Computed values

Formula; Space group; System; Method; Remark; Isotropic ³¹P hyperfine coupling a [MHz]; Axial ³¹P hyperfine coupling b (A∥ = a + 2b) [MHz]
zinc-blende InP; F-43m; P on In's site, charge +1, spin 1/2, about C3v symmetry, nucleus: P with 1 P at 2.28 Å and 3 In at 2.62 to 2.66 Å, 3.98 Å from the atom with the most spin, mean of 3 alike; PBEsol on HSE06 geometries; "its structure isn't quite that of the measured centre; the isotropic part lacks core polarization; in a test radical the isotropic part was over 25% off the all-electron value"; 107; 19.7